Computed values

[ωB97X-D3(BJ)] gaseous Mo(iPrCp), name: (isopropylcyclopentadienyl)molybdenum: q_Hirshfeld(Mo) = 0.19 e, Hirshfeld charge on the isopropylcyclopentadienyl ligand = -0.19 e, Mo Hirshfeld spin population = 4.60, Hirshfeld spin population on the isopropylcyclopentadienyl ligand = 0.40
[ωB97X-D3(BJ)] gaseous MoCpF, name: (cyclopentadienyl)fluoromolybdenum: q_Hirshfeld(Mo) = 0.50 e, net Hirshfeld charge on the C₅H₅ ligand = -0.19 e, q_Hirshfeld(F) = -0.31 e, Mo Hirshfeld spin population = 1.74, Hirshfeld spin density on the cyclopentadienyl ligand = 0.22, F Hirshfeld spin population = 0.04
[ωB97X-D3(BJ)] gaseous Mo(NtBu)(NH2)⁻, triplet, anion of: amido(tert-butylimido)molybdenum: q_Hirshfeld(Mo) = -0.09 e, Hirshfeld charge on the NtBu ligand = -0.56 e, q_Hirshfeld(NH2 ligand) = -0.36 e, Mo Hirshfeld spin population = 2.07, Hirshfeld spin population on the NtBu ligand = -0.09, Hirshfeld spin density on the amido ligand = 0.01
[ωB97X-D3(BJ)] gaseous MoCl(OEt)⁺, quartet, cation of: chloro(ethoxo)molybdenum: q_Hirshfeld(Mo) = 0.92 e, q_Hirshfeld(Cl) = -0.06 e, partial charge of the coordinated ethoxy group in the Hirshfeld scheme = 0.14 e, Mo Hirshfeld spin population = 2.90, Cl Hirshfeld spin population = 0.08, spin population on the ethoxido ligand from Hirshfeld analysis = 0.02
[ωB97X-D3(BJ)] gaseous MoI5, name: molybdenum pentaiodide: q_Hirshfeld(Mo) = 0.35 e, minimum Hirshfeld charge on a single I atom = -0.10 e, highest Hirshfeld charge on any I atom = 0.04 e, Mo Hirshfeld spin population = 0.93, lowest Hirshfeld spin population (N_α − N_β) on one I atom = -0.02, highest Hirshfeld atomic spin density on any I atom = 0.02
[ωB97X-D3(BJ)] gaseous Mo(CO)5(CNMe)⁺, doublet, cation of: pentacarbonyl(methyl isocyanide)molybdenum: q_Hirshfeld(Mo) = 0.31 e, Hirshfeld q_min(CO ligand) = 0.07 e, highest q_Hirshfeld among the carbonyl ligands = 0.10 e, Hirshfeld charge on the methyl isocyanide ligand = 0.29 e, Mo Hirshfeld spin population = 0.68, lowest spin population on any one carbonyl ligand from Hirshfeld analysis = 0.04
[ωB97X-D3(BJ)] gaseous MoF(OH)⁻, sextet, anion of: fluoro(hydroxo)molybdenum (remark: a ground state's spin is unsure): q_Hirshfeld(Mo) = -0.03 e, q_Hirshfeld(F) = -0.50 e, Hirshfeld charge on the hydroxyl group = -0.48 e, Mo Hirshfeld spin population = 4.74, F Hirshfeld spin population = 0.12, Hirshfeld spin on the coordinated OH group = 0.15
[ωB97X-D3(BJ)] gaseous Mo(EtCp)(CO)⁻, triplet, anion of: carbonyl(ethylcyclopentadienyl)molybdenum (remark: a ground state's spin is unsure): q_Hirshfeld(Mo) = 0.12 e, Hirshfeld charge of the ethylcyclopentadienyl group = -0.58 e, sum of Hirshfeld atomic charges over the CO ligand = -0.53 e, Mo Hirshfeld spin population = 1.54, Hirshfeld spin population on the ethylcyclopentadienyl ligand = 0.25, sum of Hirshfeld spin populations on C and O of the carbonyl ligand = 0.22
[ωB97X-D3(BJ)] gaseous Mo(vinyl)F5, name: pentafluoro(vinyl)molybdenum: q_Hirshfeld(Mo) = 1.07 e, Hirshfeld partial charge on the CH=CH2 group = -0.05 e, minimum Hirshfeld charge on a single F atom = -0.21 e, highest Hirshfeld charge on any F atom = -0.18 e
[ωB97X-D3(BJ)] gaseous Mo(tBu)Cl5, name: (tert-butyl)pentachloromolybdenum (remark: the neutral has a lower form): q_Hirshfeld(Mo) = 0.67 e, Hirshfeld charge on the tert-butyl group = 0.08 e, minimum Hirshfeld charge on a single Cl atom = -0.22 e, highest Hirshfeld charge on any Cl atom = -0.12 e
[ωB97X-D3(BJ)] gaseous MoCpCl2⁺, triplet, cation of: dichloro(cyclopentadienyl)molybdenum: q_Hirshfeld(Mo) = 0.71 e, net Hirshfeld charge on the C₅H₅ ligand = 0.45 e, partial charge per Cl atom (Hirshfeld) = -0.08 e, Mo Hirshfeld spin population = 1.69, Hirshfeld spin density on the cyclopentadienyl ligand = 0.09, Hirshfeld N_α − N_β for each Cl atom = 0.11
[ωB97X-D3(BJ)] gaseous Mo(O)HCl, name: chlorohydridooxomolybdenum: q_Hirshfeld(Mo) = 0.69 e, q_Hirshfeld(O) = -0.31 e, q_Hirshfeld(H) = -0.15 e, q_Hirshfeld(Cl) = -0.23 e, Mo Hirshfeld spin population = 1.96, O Hirshfeld spin population = -0.05
[ωB97X-D3(BJ)] gaseous MoBr2(CO)2⁻, doublet, anion of: dibromodicarbonylmolybdenum: q_Hirshfeld(Mo) = 0.31 e, partial charge per Br atom (Hirshfeld) = -0.38 e, stockholder (Hirshfeld) charge on each carbon monoxide ligand = -0.28 e, Mo Hirshfeld spin population = 0.73, Hirshfeld N_α − N_β for each Br atom = 0.06, spin population of each coordinated CO from Hirshfeld analysis = 0.07
[ωB97X-D3(BJ)] gaseous MoCl(CO)2, name: dicarbonylchloromolybdenum (remark: a ground state's spin is unsure): q_Hirshfeld(Mo) = 0.44 e, q_Hirshfeld(Cl) = -0.29 e, stockholder (Hirshfeld) charge on each carbon monoxide ligand = -0.08 e, Mo Hirshfeld spin population = 2.53, Cl Hirshfeld spin population = 0.07, spin population of each coordinated CO from Hirshfeld analysis = 0.20
[ωB97X-D3(BJ)] gaseous MoClBr2⁺, triplet, cation of: dibromochloromolybdenum: q_Hirshfeld(Mo) = 0.75 e, q_Hirshfeld(Cl) = 0.06 e, minimum Hirshfeld charge on a single Br atom = 0.07 e, highest Hirshfeld charge on any Br atom = 0.12 e, Mo Hirshfeld spin population = 1.81, Cl Hirshfeld spin population = 0.01
[ωB97X-D3(BJ)] gaseous MoO2Cl2(NHMe2)⁻, doublet, anion of: dichloro(dimethylamine)dioxomolybdenum: q_Hirshfeld(Mo) = 0.64 e, partial charge per O atom (Hirshfeld) = -0.46 e, minimum Hirshfeld charge on a single Cl atom = -0.41 e, highest Hirshfeld charge on any Cl atom = -0.38 e, Hirshfeld charge on the dimethylamine ligand = 0.08 e, Mo Hirshfeld spin population = 0.74